Simulation summary

* Ba3 Co2 O9 Ru1 (Cm, #8): r2SCAN+U (remark: without LO-TO splitting) highest-frequency Γ mode without LO–TO splitting 721 cm^-1